Computed values

We ran derived from AMSET without the carriers' screening of phonons (r²SCAN's bands fitted to HSE06's, with spin-orbit coupling), and from the phonons' Boltzmann equation (r²SCAN) on Ag2BGaO4 (space group I-4) and found that its ZT_max (n-type, T = 600 K, κph scaled from 300 K) is 0.156.